Computed values

Formula  Space group  Method  net spin moment [Bohr magnetons per atom]
HfAgCsTe₃  #63  r2SCAN+rVV10  0.00